First-principles data

- Hf₂NbSnS₈ (space group P2/m, No. 10): optB88-vdW density of states within about 0.4 eV of the Fermi energy 0.283 states/eV per atom
- Ti3Sn (space group Pm-3m), Sc substituting for Ti, 1 in 24: r2SCAN+rVV10 density of states within about 0.4 eV of the Fermi energy 1.315 states/eV per atom
- MgPd₂As (space group Pnma, No. 62), neutral Mg-site vacancy (VMg), simulation box of 32 atoms: r2SCAN density of states within about 0.4 eV of the Fermi energy 0.355 states/eV per atom
- Rb₂NaHgF₆ (space group I4/m, No. 87): HSE06 density of states within about 0.4 eV of the Fermi energy 0.280 states/eV per atom
- In₃Se (space group R3̄m, No. 166): PBEsol density of states within about 0.4 eV of the Fermi energy 0.385 states/eV per atom
- MnAu₃Cu₄ (space group Pmma, No. 51), Fe replacing Mn (FeMn), 1 out of 4: r2SCAN+rVV10 density of states within about 0.4 eV of the Fermi energy 0.352 states/eV per atom, spin polarisation near the Fermi level -19.94 %, total spin magnetic moment of the cell 16.32 Bohr magnetons, maximum local spin moment 4.215 Bohr magnetons
- Y₃Au₇Ga₄ (space group P1̄, No. 2), Si replacing Ga (SiGa) (5-fold site), 1 out of 8: PBEsol density of states within about 0.4 eV of the Fermi energy 0.478 states/eV per atom
- Y5Si3 (space group P63/mcm): LDA density of states within about 0.4 eV of the Fermi energy 0.699 states/eV per atom
- Zr2TiMoC4 (space group R3m), neutral Zr vacancy (site 2 of 2), 32-atom cell: r2SCAN density of states within about 0.4 eV of the Fermi energy 0.333 states/eV per atom
- Nb₄NiPt (space group P4mm, No. 99): r2SCAN density of states within about 0.4 eV of the Fermi energy 0.836 states/eV per atom, Hill-averaged shear modulus GH 56.82 GPa, Young's modulus (Voigt–Reuss–Hill average) 155.6 GPa, Nb₂Pt–Nb₂Ni mixing energy (P4/nmm endmembers as reference) -9.044 meV atom⁻¹, Voigt-Reuss-Hill Poisson ratio ν_VRH 0.369, polycrystalline P-wave velocity 5.090 km s⁻¹
- Ti₆C₃O₂ (space group C2/m, No. 12): AM05 density of states within about 0.4 eV of the Fermi energy 0.378 states/eV per atom
- ZrIrGa₂ (space group Cmcm, No. 63), Mo replacing Zr (MoZr), 1 out of 8: LDA density of states within about 0.4 eV of the Fermi energy 0.402 states/eV per atom
- AgCu₇ (space group P2/m, No. 10): r2SCAN density of states within about 0.4 eV of the Fermi energy 0.280 states/eV per atom
- Ag₁₁CuSn₃Sb (space group Pmm2, No. 25), neutral Ag-site vacancy (VAg) (site 2 of 6), simulation box of 32 atoms: vdW-DF2 density of states within about 0.4 eV of the Fermi energy 0.275 states/eV per atom
- Mo₂Ga₂C (space group P6₃/mmc, No. 194), vanadium replacing Mo, 25% V substitution: HSEsol density of states within about 0.4 eV of the Fermi energy 0.352 states/eV per atom
- ZrNiGe (space group P4/nmm): HSE06 density of states within about 0.4 eV of the Fermi energy 0.351 states/eV per atom
- Al3B5P5As3 (space group P3m1), Se substituting for P (site 1 of 5), 1 in 15: PBEsol density of states within about 0.4 eV of the Fermi energy 0.120 states/eV per atom
- RuCu8Al3 (space group P3m1), neutral Ru-on-Cu antisite (site 1 of 8), 36-atom cell: PBEsol density of states within about 0.4 eV of the Fermi energy 0.406 states/eV per atom
- NbW₃S₂Se₆ (space group Imm2, No. 44), neutral Se-site vacancy (VSe) (site 3 of 3), simulation box of 24 atoms: HSE06 density of states within about 0.4 eV of the Fermi energy 0.308 states/eV per atom
- β-Ti₃Au: LDA density of states within about 0.4 eV of the Fermi energy 1.149 states/eV per atom
- Sc₆Ge₂N (space group Fm3̄m, No. 225): BEEF-vdW density of states within about 0.4 eV of the Fermi energy 1.060 states/eV per atom
- HfTaS2Se2 (space group P-3m1): rVV10 density of states within about 0.4 eV of the Fermi energy 0.354 states/eV per atom
- HfTiSe₃Te (space group P2₁/m, No. 11), neutral interstitial Cu atom (Cuᵢ), simulation box of 24 atoms: rev-vdW-DF2 density of states within about 0.4 eV of the Fermi energy 0.460 states/eV per atom
- Mo₃SnS₇Te (space group P3m1, No. 156), vanadium replacing Mo (site 1 of 3), 1 out of 9: r2SCAN+rVV10 density of states within about 0.4 eV of the Fermi energy 0.135 states/eV per atom